Calculated properties

Calculations on solid Cu(C11H19O2)(C8H18Si2) (C11H19O2 has SMILES CC(C)CC(=O)C=C([O-])C(C)(C)C, C8H18Si2 has SMILES C[Si](C)(C)C#C[Si](C)(C)C) (molecular crystal, space group P21/c, Z = 4 in the primitive cell) with rev-vdW-DF2 (remark: this method missed its lab check on differences between like compounds; melting and decomposition are ignored; this method overstates metal-organics' vapor pressures, on average over tenfold; a very soft mode may overstate the entropy and pressure; this functional's sublimation energies depend on the pseudopotentials) yield a log10(p_vap/Pa) at 75 °C of -0.5.
With ωB97M-V/SMD//B3LYP-D4, we obtain for the aqueous cleavage of the Al-P bond of Al(OH)2(H2O)-PH2 (a cluster model of AlP) by HBr (3 further explicit waters, etchant at 1 mol/L, its parts already together, a path on which the metal first binds the new group) (remark: this method missed its lab check; the change with temperature is unreliable; the metal has fewer neighbors than in many solids, so may react far more easily than its film; the metal may hold too few waters; ωB97M-V's barriers on metals are below measured ones) an overall free-energy barrier ΔG‡ (80 °C, largest climb from the reactants or any earlier minimum) of 42.2 kJ mol⁻¹ and a log10 of the reaction rate per bond in 1/s from the Eyring equation at 80 °C with the preassociated etchant complex at 1 M of 6.6.
Calculations on an O atom (of a hydroxyl; neighbours Ga at 1.89 Å (which has 4 O), Ga at 1.90 Å (4 O); H at 0.991 Å; 0.99 Å from the defect) at interstitial H (charge +1; as a hydroxyl; nearest metals Ga at 2.4 Å, Ga at 2.5 Å, Ga at 2.7 Å, Ga at 3.1 Å and Ga at 3.4 Å) in amorphous Ga-Zn oxide (Ga:Zn = 5:1) with LAK ΔSCF on r2SCAN geometries (remark: a learned potential made the glass; includes a lasting rearrangement of the glass; without the cell's charged background, about 0.2 eV higher per unit of positive charge) yield an O 1s core-level binding energy shift relative to the O average in the defect-free film of 1.99 eV.
Calculations on Ca on Au's site in Au (Fm-3m) with r2SCAN yield a q_Bader(Ca) of 1.39 e, a μ(Ca) of 0 μB, a defect relaxation volume of 7.1 Å³ and a shortest calcium-gold distance of 2.96 Å.
Calculations on the dissociation of adsorbed SiH3CH3 into adsorbed SiH2CH3 and H on W-covered, Si-terminated tetragonal WSi2(112) (18.5 W nm⁻²) (1.24 nm² of surface per periodic cell) with RPBE//rev-vdW-DF2 (remark: an adsorbed state may be short-lived; the barrier may be far too high, as the path may not begin at the reactant's lowest pose; the layer is metastable; the barrier may be far too high, as the top wasn't joined to the reactant; no saddle, as the path falls straight to the products) yield a proposed-path peak energy vs. separately adsorbed products of 1.66 eV.
Calculations on the C–Cu complex (C_O–Cu_i) in corundum (alumina) (charge -1, atom: C with 4 Al at 1.86 to 1.95 Å and 1 Cu at 1.89 Å, part of the defect) with r2SCAN ΔSCF (remark: such values missed their lab check) yield an initial-state C 1s binding-energy shift with respect to the C_Al defect with charge +1 of -12.10 eV.
With PBEsol, we obtain for the band of the C-C stretch of CH bonded to two C and Ru (the lower in wavenumber of 2 such; one mode per cell) at the reacting site before the step O-Ru(C5H5)* + H2O → O-Ru(OH)* + CpH (earlier: RuCp2 binds at O-H and loses Cp as CpH) on OH-terminated α-cristobalite SiO2(101) with 4.9 single Si-OH groups per nm² (cell covering 1.6 square nanometres) (remark: not checked against measurements; rough, from few k-points) an IR intensity per cell summed over both in-plane directions of 2.0 km/mol.
Calculations on an O atom (bonded to 4 Zn at 1.91 to 2.01 Å) in amorphous GaZnO_x (Ga/Zn = 1/2) (melt-quench model no. 4, without defects) with r2SCAN with semicore states (remark: such values missed their lab check; a learned potential made the glass; the sign means little, as η is near 1) yield a C_Q (e²qQ/h) of ¹⁷O of -1.71 MHz.
With r2SCAN+rVV10//rev-vdW-DF2, we obtain for the reaction SiHCl3* → SiCl3* + H* on Si-terminated NiSi2(111) precovered with 8.7 Cl per nm² (1.15 nm² cell) (remark: the same calculation in rev-vdW-DF2 missed its lab check on clean surfaces' barriers; the barrier may be too high, as the path starts above the reactants' lowest state; the surface itself rearranges; the layer rearranges into a higher form than its reference, and a lower one may exist; it binds differently on the clean surface) a transition-state destabilisation relative to the clean surface, both energies referenced to the gas (positive = less stable) of 2.32 eV.
Calculations on the aqueous cleavage of the Si-H bond of SiH2(NH2)-H (a cluster model of hydrogen-rich nitride or polysilazane) by HF (1 M etchant, 3 more waters treated explicitly, associative channel) with ωB97M-V/C-PCM//B3LYP-D4 (remark: this method missed its lab check; probably overstates the barrier, as another protonated group would leave first) yield an overall free-energy barrier ΔG‡ (25 °C, largest climb from the reactants or any earlier minimum) of 108.8 kJ mol⁻¹ and a per-bond log10 TST rate (rate in s⁻¹) for 1 M etchant at T = 25 °C of -6.3.
Calculations on the N–Y complex (NO–YHf) in ordered Hf0.5Zr0.5O2 (Pc) (polar orthorhombic phase, Hf and Zr in alternate (001) planes, charge +2, on the O site with 2 Zr at 2.04 to 2.16 Å and 1 Hf at 2.13 Å, atom: Y with 7 O at 2.14 to 2.98 Å, part of the defect) with r2SCAN ΔSCF (remark: such values missed their lab check, which had only other elements) yield an Y 3d core-level binding energy shift relative to substitutional Y on the Hf site in charge state -1 of 0.73 eV, an initial-state Y 3d binding-energy shift with respect to the Y_Hf defect with charge -1 of 0.76 eV and a core-hole screening contribution to the Y 3d binding-energy shift with respect to substitutional Y_Hf with charge -1 of -0.03 eV.
With rev-vdW-DF2, we obtain for subsurface Cl (interstitial) at stepped Ru(10-15) (energetically most favourable site 2.15–4.3 Å into the slab, at 1.0 Cl atoms per square nanometre) (remark: metastable, as a structure with a displaced host atom lies over 1 eV lower) a maximum displacement of the host atoms of 0.90 Å and an elastic strain energy stored in the host lattice of 4.77 eV.
Calculations on the reaction Ti(cyclo[CCHCHCHCH])* → Ti* + cyclo[CCHCHCHCH]* on Si/Ti-terminated C54-TiSi2(131) (axes a < b < c) with optB88-vdW//rev-vdW-DF2 (remark: this method puts whole depositions too far uphill) yield an energy of reaction with all species adsorbed separately of 0.42 eV.
With r2SCAN, we obtain for an O atom (bonded to 3 Ga; 3.15 Å from the defect) at an O vacancy holding two H (charge +2; as one H on metal and a hydroxyl; the missing O was bonded to 3 Ga; nearest metals Ga at 1.8 Å, Ga at 1.8 Å, Ga at 2.3 Å, Ga at 2.9 Å and Ga at 3.3 Å) in Ga2O3 in the amorphous phase (remark: such values missed their lab check; a learned potential made the glass) a C_Q (e²qQ/h) of ¹⁷O of 5.88 MHz and an EFG asymmetry parameter η of 0.51.
Calculations on Zr-vacancy-assisted migration of Zr-site Nb in B1 zirconium nitride (path: the lowest for long-range travel) with r2SCAN (remark: not checked against measurements) yield a migration energy barrier of 4.24 eV.
With r2SCAN, we obtain for an O atom (bonded to 2 Ga and 1 Zn; 2.41 Å from the defect) at interstitial H (charge -1; as H on metal; nearest metals Zn at 1.7 Å, Ga at 1.8 Å, Zn at 2.6 Å, Ga at 2.7 Å and Zn at 2.7 Å) in amorphous GaZnO_x (Ga/Zn = 1/1) (remark: not checked against measurements; a learned potential made the glass; usually not the lowest form at this charge; without the cell's charged background, about 0.2 eV higher per unit of positive charge; with the core hole its sign may differ) a ΔEB(O 1s, initial state) with respect to the pristine-film O average of -0.04 eV and an O 1s binding energy shift in the initial-state approximation, relative to the same atom without the defect of -0.58 eV.
Calculations on the reaction Si-O + CH3OH → Si-OCH3 + H-O of one molecule with one Si-O bond in HfSiO4 glass (in the cleavage product of an individual 1.6 Å Si–O bond chosen for a low-lying transition state, target Si bearing 4 O, departing O shared by 2 Si, bridging angle 130°) with r2SCAN+rVV10 (remark: a learned potential made the glass; the molecule splits at another bond first; the attacked bond doesn't fully break) yield a net atomic charge on the attacked Si (Bader) of 3.26 e, a Bader charge of the leaving oxygen of -1.53 e, a Bader charge of the molecule-derived O of -1.40 e and a q_Bader(transferred H) of 0.67 e.
Calculations on the product complex of the gas-phase protolysis V(N(CH3)2)4 + CH3OH → V(N(CH3)2)3(CH3O) + HN(CH3)2 (doublet) with ωB97M-V//ωB97X-D3(BJ) (remark: not checked against measurements) yield a H_rel (298 K, separated reactants as zero) of -59.0 kJ mol⁻¹.
With rev-vdW-DF2 on r2SCAN+rVV10 geometries, we obtain for the reaction La-O + HCl → La-Cl + H-O of one molecule with one La-O bond in LaAlO3 glass (one bond selected for low ETS, r = 2.28 Å, CN(attacked La) = 6 O, CN(leaving O) = 3 La, θ(La–O–La) = 103° and 114° relative to the bond) (remark: the same calculation in r2SCAN+rVV10 missed its lab check on reaction energies; a learned potential made the glass; other bonds change too; the search is unsure in glasses with a metal; the molecule falls apart with no barrier; the attacked bond doesn't fully break) an energy of reaction from the separated gas molecule and glass, negative when energetically favored of -1.02 eV.
With harmonic transition-state theory on RPBE//rev-vdW-DF2, we obtain for the reaction Hf(CH3)2Cp2* → Hf(CH2)(CH3)Cp2* + H* on Hf/N-terminated HfN(100) (remark: the barrier may be too low, as DFT didn't follow the whole path) a log10 of the reverse rate constant in s⁻¹ at 300 °C, per site at unit coverages of -3.0 and a log10 of the reactive sticking probability at 300 °C of -18.7.
Calculations on an O atom (bonded to 2 In and 1 Ga; 3.08 Å from the defect) at an O vacancy (charge +2; the missing O was bonded to 3 In and 1 Ga; nearest metals In at 2.3 Å, In at 2.4 Å, Ga at 2.4 Å, In at 2.5 Å and Ga at 3.7 Å) in amorphous In-Ga-Zn oxide (In:Ga:Zn = 3:2:1) with r2SCAN (remark: such values missed their lab check; a learned potential made the glass) yield a C_Q (e²qQ/h) of ¹⁷O of 5.26 MHz and an EFG asymmetry parameter η of 0.01.
Calculations on the fifth transition state in the aqueous cleavage of the Hf-N bond of Hf(NH2)3-NHHf(NH2)3 (a cluster model of a nitrogen-rich nitride of Hf) by HF2⁻ (3 further explicit waters, etchant at 1 mol/L, a path on which the metal first binds the new group; at this point: Hf-N breaks) with ωB97M-V/SMD//B3LYP-D4 yield a WBI(Hf–N_leaving) of 0.13, an IAO atomic charge at the Hf centre of 1.56 e and a q_IAO(leaving N) of -0.99 e.
Calculations on an N atom (bonded to 3 Ga at 1.84 Å; 2.3 Å from the defect's centre; 6.4 Å into the GaN from the interface at the N face (000-1) of GaN) at a Ga vacancy (charge -3; 4.2 Å into the GaN from the interface at the N face (000-1) of GaN) in a stack of Al2O3 film on the GaN(0001) substrate with PBEsol ΔSCF on HSE06 geometries (remark: atoms' shifts narrowly missed their lab check; one small model of the interface; the glass has partly ordered) yield a N 1s core-level shift relative to the mean binding energy inside defect-free GaN of -2.30 eV, a nitrogen 1s chemical shift excluding final-state screening, referred to the average photoemission line inside the GaN without the defect of -2.34 eV and a final-state contribution to the N 1s binding-energy shift relative to the mean line inside defect-free GaN of 0.04 eV.
Calculations on an O vacancy with 2 added H near the interface of Al2O3 on Ga-terminated GaAs(001) (0.1 Å into the amorphous Al2O3 from interface 1, the upper cation-terminated (001) face of GaAs against Al2O3) with TASK (remark: one site in one model; a metastable level in HSE06; the passivant doesn't stay bonded at the defect; includes a wider rearrangement of the stack; the same calculation in HSE06 missed its lab check) yield a Fermi level position above the GaAs VBM where the stable charge state changes between +4 and +3 of 0.48 eV.